Relaxed structures from a DFT study of interstitial O near the interface of SiO2 on GaN(1-100)

They can include metastable forms and reference structures, such as a clean host or a free molecule. Learned potentials proposed many of the starting structures, and made any amorphous part.

A periodic cell (Ga160H8N160O141Si70, charge -2), relaxed in HSE06:
539
Lattice="12.7344 10.3688 0 -12.7344 10.3688 0 -0.7418 0.9081 25.2844" pbc="T T T"
N -1.861 4.689 0.433
N -1.848 15.062 0.422
Ga -1.833 2.714 0.601
N 4.556 4.854 0.59
Ga -1.814 7.924 0.648
Ga 1.384 8.038 0.64
N 10.854 9.875 0.646
N -11.273 10.034 0.608
N 1.468 10.027 0.611
Ga -1.831 13.091 0.6
N 4.56 15.207 0.629
Ga 1.389 18.412 0.62
Ga 1.396 2.795 0.692
N -5.045 4.612 0.71
N 1.382 4.747 0.675
Ga -5.005 8.022 0.688
Ga 7.744 8.017 0.693
N -1.89 9.883 0.653
Ga 1.403 13.155 0.683
N -5.034 14.979 0.683
N 1.39 15.11 0.67
Ga -1.803 18.291 0.655
Ga -8.196 8.059 0.799
Ga 4.552 8.071 0.824
N -8.122 10.016 0.817
N 4.623 10.023 0.836
Ga -8.151 13.262 0.791
Ga 4.592 13.251 0.811
N -5.045 9.999 0.891
N 7.702 9.987 0.907
Ga -5.009 13.069 0.934
Ga 7.733 13.068 0.955
Ga -0.216 0.235 1.505
Ga -0.264 5.419 1.485
Ga -0.217 10.602 1.502
Ga -3.407 15.727 1.541
Ga -0.255 15.787 1.476
N -0.226 2.185 1.581
Ga -3.413 5.362 1.556
Ga 6.158 5.43 1.633
Ga 2.961 5.481 1.592
N -3.407 7.312 1.62
N -0.203 7.371 1.593
N -0.223 12.553 1.571
Ga 2.959 15.848 1.601
N -3.392 17.675 1.626
N -0.188 17.74 1.592
Ga -6.581 5.432 1.657
N -6.588 7.376 1.672
N 2.922 7.422 1.678
N 6.166 7.373 1.676
Ga -3.395 10.58 1.721
Ga 9.352 10.577 1.725
Ga -9.75 10.658 1.694
Ga 2.987 10.655 1.701
N -3.339 12.525 1.717
N 9.405 12.522 1.733
N -9.755 12.609 1.68
N 2.979 12.604 1.684
N 2.915 17.79 1.678
Ga -6.597 10.643 1.826
Ga 6.154 10.641 1.84
N -6.631 12.583 1.818
N 6.113 12.578 1.835
N -0.227 15.153 3.348
Ga -0.223 2.824 3.426
N -3.387 4.775 3.422
N -0.231 4.785 3.355
N 2.972 4.813 3.428
Ga -0.209 8.004 3.429
N -0.204 9.971 3.371
Ga -0.22 13.19 3.415
N -3.385 15.143 3.409
N 2.972 15.181 3.436
Ga -0.201 18.376 3.43
N -0.203 20.34 3.377
Ga -3.356 2.823 3.531
Ga 2.966 2.858 3.506
Ga -9.794 8.029 3.507
Ga -6.586 8.004 3.513
Ga -3.389 7.97 3.462
Ga 2.946 8.024 3.507
Ga 6.173 8.001 3.516
Ga 9.358 7.97 3.466
N -3.387 9.931 3.517
N 9.362 9.928 3.524
N -9.769 9.986 3.496
N 2.974 9.984 3.499
Ga -3.364 13.191 3.516
Ga 2.97 13.226 3.507
N -6.583 15.175 3.474
N 6.15 15.175 3.493
N -6.592 9.955 3.594
N 6.162 9.951 3.605
Ga -6.589 13.226 3.598
Ga 6.156 13.226 3.612
Ga -1.787 15.787 4.345
Ga 1.354 15.799 4.345
N -1.768 2.182 4.419
N 1.359 2.208 4.383
Ga -4.966 5.424 4.397
Ga -1.788 5.42 4.361
Ga 1.353 5.43 4.35
Ga 4.549 5.444 4.397
N -8.197 7.392 4.42
N -4.986 7.368 4.395
N -1.785 7.37 4.375
N 1.357 7.381 4.398
N 4.558 7.389 4.397
N 7.773 7.367 4.413
Ga -11.379 10.622 4.379
Ga -4.97 10.601 4.442
Ga -1.772 10.59 4.377
Ga 1.357 10.617 4.371
Ga 10.969 10.594 4.39
N -1.772 12.55 4.398
N -4.963 12.561 4.432
N 1.36 12.575 4.373
N 7.78 12.559 4.448
Ga -4.966 15.792 4.382
Ga 4.548 15.815 4.407
N -1.773 17.737 4.387
N 1.357 17.751 4.413
Ga -8.195 10.621 4.458
Ga 4.552 10.621 4.453
Ga 7.781 10.6 4.456
N -8.196 12.575 4.451
N 4.543 12.576 4.452
Ga 1.367 2.843 6.232
N -4.964 4.787 6.23
N -1.787 4.789 6.205
N 1.369 4.795 6.194
N 4.566 4.797 6.227
Ga -4.99 8.013 6.232
Ga -1.778 8.004 6.229
Ga 1.379 8.014 6.244
Ga 4.576 8.021 6.238
N -11.361 9.976 6.213
N -1.78 9.965 6.208
N 1.382 9.976 6.201
N 10.965 9.964 6.224
Ga -1.785 13.197 6.231
Ga 1.371 13.204 6.218
N -4.965 15.157 6.217
N -1.787 15.155 6.191
N 1.372 15.161 6.19
N 4.567 15.169 6.237
Ga -1.767 18.379 6.237
Ga -1.781 2.836 6.254
Ga -8.188 8.02 6.269
Ga 7.776 8.012 6.255
N -8.188 9.971 6.267
N -4.981 9.967 6.254
N 4.57 9.974 6.258
N 7.779 9.964 6.271
Ga -8.18 13.215 6.275
Ga -4.966 13.204 6.262
Ga 4.568 13.216 6.274
Ga 7.783 13.205 6.28
Ga 1.376 18.389 6.256
N -3.395 7.374 7.096
N 2.993 7.386 7.13
Ga -3.372 10.611 7.136
Ga 2.968 10.616 7.144
N -9.778 12.567 7.148
N -0.206 12.559 7.142
N 2.964 12.573 7.134
Ga -6.564 15.799 7.144
Ga -3.369 15.788 7.147
Ga -0.208 15.793 7.149
Ga 2.96 15.801 7.143
N -3.354 17.741 7.15
N -0.205 2.197 7.17
Ga -6.557 5.43 7.156
Ga -3.365 5.425 7.173
Ga -0.208 5.434 7.18
Ga 2.956 5.435 7.15
N -6.588 7.382 7.159
N -0.195 7.383 7.168
N 6.169 7.381 7.15
Ga -9.782 10.615 7.168
Ga -6.581 10.609 7.159
Ga -0.197 10.595 7.151
Ga 6.169 10.611 7.16
Ga 9.379 10.611 7.166
N -6.566 12.567 7.152
N -3.373 12.569 7.161
N 6.175 12.569 7.161
N 9.37 12.565 7.19
N -0.191 17.745 7.201
N 2.956 17.754 7.199
Ga -0.196 20.981 7.17
Ga -3.397 8.025 8.924
Ga -3.357 2.853 9.043
Ga -0.21 2.858 9.012
N -3.354 4.792 9.005
N -0.206 4.807 9.017
N 2.96 4.799 8.974
Ga -6.587 8.015 9.009
Ga 3.021 8.033 8.979
Ga 6.171 8.017 8.998
N -9.771 9.965 8.987
N -6.585 9.966 8.973
N -3.39 9.988 8.952
N -0.189 9.965 8.97
N 2.998 9.987 8.956
N 6.176 9.969 8.974
N 9.378 9.968 8.988
Ga -9.772 13.221 8.981
Ga -6.562 13.211 8.987
Ga -3.379 13.199 9.011
Ga -0.207 13.196 8.975
Ga 2.982 13.202 8.966
Ga 6.193 13.214 8.997
N -6.552 15.163 8.973
N -3.368 15.15 8.983
N -0.206 15.155 8.985
N 2.971 15.161 8.969
N 6.188 15.166 8.989
Ga -3.341 18.383 8.987
N -0.189 20.325 8.992
Ga -0.174 7.992 9.059
Ga -0.166 18.379 9.063
Ga 2.963 18.39 9.064
N -1.858 7.394 9.806
N 7.79 7.357 9.849
N 1.391 12.548 9.844
N 1.385 2.176 9.875
Ga -4.934 5.41 9.942
Ga 4.563 5.442 9.871
N -4.975 7.365 9.853
N 1.501 7.422 9.902
Ga -11.343 10.587 9.942
Ga -8.175 10.595 9.902
Ga -4.986 10.622 9.865
Ga -1.782 10.604 9.875
Ga 1.406 10.573 9.903
Ga 4.577 10.595 9.898
Ga 7.764 10.628 9.875
Ga 10.967 10.617 9.918
N -8.156 12.552 9.857
N -4.982 12.58 9.934
N -1.787 12.574 9.922
N 4.59 12.56 9.862
Ga -4.957 15.772 9.919
Ga 1.384 15.805 9.914
Ga 4.578 15.805 9.876
N -1.765 17.717 9.945
N -1.779 2.198 9.96
Ga -1.766 5.46 10.041
Ga 1.363 5.492 9.988
N -8.179 7.386 9.977
N 4.591 7.395 9.954
N 7.764 12.582 9.952
Ga -1.792 15.762 9.951
N 1.412 17.749 10.077
Ga 7.789 8.033 11.638
Ga 1.4 13.201 11.638
Ga 1.394 2.896 11.664
N 4.597 4.798 11.667
Ga -4.916 8.028 11.652
Ga -1.771 8.019 11.675
N -11.325 9.898 11.748
N 10.966 9.922 11.717
N -8.182 9.951 11.714
N -4.995 9.978 11.66
N -1.796 9.982 11.673
N 1.442 9.957 11.714
N 4.568 9.959 11.709
N 7.748 9.975 11.668
Ga -8.165 13.218 11.66
Ga 4.586 13.213 11.666
N 1.379 15.177 11.723
N 4.584 15.172 11.678
Ga -1.751 2.892 11.819
N -4.932 4.783 11.798
N 1.413 4.816 11.773
Ga -8.13 8.021 11.844
Ga 4.588 8.016 11.835
Ga -4.999 13.198 11.797
Ga -1.763 13.179 11.779
Ga 7.757 13.213 11.818
N -4.934 15.139 11.768
N -1.816 15.139 11.804
Ga -1.761 18.352 11.769
N -1.822 4.79 11.853
Ga 1.406 8.02 11.874
N -0.203 7.189 12.04
Ga 1.43 18.358 12.017
N -9.751 12.569 12.515
N 2.986 12.593 12.521
N -0.133 2.078 12.605
N -6.458 7.34 12.609
N 6.278 7.329 12.598
Ga -6.578 10.543 12.644
Ga -3.384 10.573 12.581
Ga 9.354 10.575 12.59
N -3.382 12.515 12.635
N -0.131 12.462 12.61
N 9.364 12.498 12.648
Ga -6.57 15.742 12.639
Ga 6.179 15.753 12.648
N -3.399 17.778 12.637
Ga 3.006 5.41 12.666
N -3.374 7.436 12.656
Ga -0.188 10.44 12.661
Ga 6.157 10.542 12.658
Ga -9.755 10.603 12.704
Ga 2.987 10.596 12.704
N -6.613 12.502 12.705
N 6.125 12.512 12.725
Ga 3.008 15.77 12.654
Ga -0.18 20.878 12.676
Ga -3.337 5.451 12.825
Ga -0.2 15.692 12.756
Ga -3.395 15.8 12.783
N -0.226 17.65 12.905
Ga -0.096 5.623 13.057
N 3.155 7.368 13.077
N 3.131 17.73 13.107
H -3.368 12.784 13.619
H 9.378 12.767 13.632
O -0.198 9.43 14.145
Si 0.066 2.68 14.233
O -0.273 4.207 14.229
O 2.983 4.414 14.159
Si -6.311 7.987 14.249
Si 6.374 7.954 14.246
O 6.102 9.526 14.175
O -6.619 9.552 14.175
O -3.498 9.781 14.184
O 9.194 9.753 14.18
H -9.837 10.238 14.178
H 2.95 10.266 14.191
Si 0.084 13.063 14.239
Si -9.79 13.203 14.157
Si 2.938 13.229 14.158
O -0.219 14.635 14.249
O -6.701 14.761 14.163
O 2.906 14.815 14.158
O 6 14.789 14.18
Si -3.506 18.529 14.245
Si -3.428 8.183 14.275
Si -6.934 13.193 14.31
Si 5.793 13.218 14.324
O -0.2 19.936 14.25
Si -0.573 18.408 14.503
O -3.389 5.078 14.629
O 0.29 6.751 14.577
O -3.444 15.489 14.581
O 1.558 2.272 14.774
O -8.405 12.678 14.808
O 1.564 12.671 14.799
O 4.315 12.73 14.822
O 5.218 7.051 14.924
Si 3.632 7.458 14.862
O -4.861 7.647 14.885
O 7.834 7.614 14.891
Si 3.677 17.865 14.88
O -2.118 18.094 14.932
O -7.48 7.111 14.952
O -2.112 7.736 15.049
Si -0.486 8.075 14.975
O -1.005 1.831 15.103
O -0.935 12.151 15.085
O -5.985 12.552 15.423
O 6.718 12.561 15.44
O -9.028 8.927 15.693
O 3.737 8.853 15.733
O 2.81 6.431 15.793
O 2.902 16.829 15.845
O 0.171 17.718 15.755
Si -3.482 15.023 16.109
Si -3.389 4.742 16.191
O -2.653 13.646 16.205
O -2.346 3.557 16.53
O -0.119 8.467 16.517
Si -1.503 12.598 16.513
Si -1.337 2.337 16.59
O -4.816 4.137 16.647
O -4.94 14.579 16.642
Si -5.553 13.113 16.871
Si 7.273 13.064 16.862
O 8.222 11.81 17.171
O 0.033 2.796 17.307
O -3.101 5.886 17.31
Si 3.707 9.065 17.348
Si -8.843 9.188 17.294
O -2.087 11.314 17.289
O -2.946 16.02 17.265
Si 2.552 6.339 17.387
O 10.794 11.475 17.442
O -4.66 11.88 17.36
O -0.348 13.328 17.366
Si 0.119 17.922 17.369
O 2.512 10.15 17.505
Si 2.831 16.799 17.47
O 0.388 19.503 17.582
O -9.97 10.296 17.654
O 0.991 6.429 17.801
Si 0.011 7.725 17.918
O 1.288 16.948 17.924
O 3.306 7.639 18
O -9.087 7.733 17.977
O -7.474 9.683 18.031
O -6.659 13.359 18.009
O 3.196 5.008 18.052
O 6.257 13.269 18.089
Si -3.407 11.425 18.213
Si 9.37 11.416 18.189
O 3.474 15.491 18.164
O -1.209 17.587 18.202
O 4.997 9.504 18.265
Si -11.328 9.99 18.48
O -1.387 7.332 18.581
Si -2.558 16.806 18.611
Si -2.743 6.507 18.747
O 9.162 9.937 18.719
Si 1.542 10.123 18.794
Si 0.322 12.986 18.788
Si 0.356 2.51 18.857
O 0.644 8.808 18.93
O -3.695 10.007 18.858
O 0.628 11.42 18.854
O 1.637 13.853 18.927
O -11.978 11.332 19.046
O -3.756 17.797 19.046
O -3.956 7.463 19.241
O 1.518 3.461 19.342
Si 2.98 4.059 19.346
O -3.165 12.614 19.287
Si 3.07 14.408 19.307
O 9.318 12.509 19.385
O -8.716 13.205 19.436
O 4.111 13.191 19.415
Si 5.689 12.886 19.539
Si -7.125 12.995 19.5
Si -7.146 9.92 19.626
O 1.812 19.397 19.691
O -0.904 2.906 19.763
Si 8.639 8.832 19.75
Si 5.647 9.775 19.754
Si -4.228 8.905 19.893
O 7.041 8.963 19.945
O 5.986 11.347 19.853
O -6.774 11.471 19.866
O -2.46 5.485 19.99
O 2.554 10.067 20.034
O -0.687 13.356 19.982
O -2.289 15.925 19.967
O -5.833 9.08 20.103
Si -2.221 2.331 20.458
O -8.457 9.598 20.541
Si -2.092 12.759 20.486
O 3.119 4.843 20.736
O -6.441 13.909 20.66
O 3.246 7.393 20.77
Si -9.84 8.793 20.841
O 6.33 13.722 20.78
O 2.995 15.069 20.778
O 3.298 17.62 20.916
O 4.707 9.412 21.044
O 10.883 11.228 20.972
O -1.839 11.264 21.004
Si 3.128 8.979 21.062
O 9.473 9.011 21.149
O 5.468 5.974 21.175
O -4.591 15.72 21.159
O 5.392 16.116 21.207
O -4.659 5.256 21.263
O -3.334 9.09 21.252
Si -3 15.424 21.341
Si -3.065 4.982 21.398
Si 3.856 6.069 21.427
O -2.74 3.4 21.546
O -2.72 13.835 21.511
Si -6.104 15.247 21.496
Si 3.8 16.242 21.515
Si 6.592 15.093 21.586
O -0.696 8.952 21.821
Si -2.033 9.887 21.822
O -0.667 19.323 21.796
Si -2.024 20.223 21.79
O 2.037 9.018 22.244
O -10.682 9.154 22.16
O -2.399 16.101 22.721
O -2.43 5.68 22.751
Si 0.556 9.233 22.843
Si 0.578 19.649 22.811
O 3.474 5.96 23.014
O 0.325 10.83 23.142
O -12.44 10.863 23.14
O -6.121 15.09 23.119
O 3.439 16.165 23.104
O 6.557 15.025 23.211
O -2.213 10.402 23.338
O 10.493 10.372 23.302
O 8.211 11.042 23.827
O -4.526 11.057 23.826
O -10.116 11.27 23.842
O 2.64 11.258 23.847
O -4.501 6.547 23.938
O -7.313 11.092 23.884
O 5.434 11.09 23.904
O -4.472 16.942 23.936
Si -2.896 6.426 24.122
O -7.134 6.834 24.138
O 5.629 6.855 24.145
Si -2.868 16.811 24.11
O 0.491 8.387 24.209
Si -5.861 16.226 24.236
O 0.547 18.791 24.172
Si -5.887 5.839 24.266
Si 4.031 6.675 24.338
Si -2.993 11.398 24.298
Si 9.749 11.38 24.285
Si 1.102 11.637 24.272
Si -11.648 11.656 24.271
O -2.625 2.57 24.377
O 0.777 2.848 24.373
O -2.351 7.894 24.37
O -2.637 12.957 24.374
O 0.788 13.198 24.369
Si 4.01 16.99 24.364
O -2.307 18.268 24.377
O -9.287 8.097 24.522
O 3.488 8.154 24.527
H -5.69 8.731 24.458
H 7.074 8.737 24.463
Si -5.879 11.558 24.537
Si -8.714 11.68 24.497
Si 4.034 11.678 24.514
O -8.674 13.273 24.537
Si 6.869 11.543 24.555
O -5.783 13.132 24.642
O 4.072 13.27 24.552
O 6.987 13.112 24.676
H 0.664 5.999 24.997
H 0.68 16.362 24.992
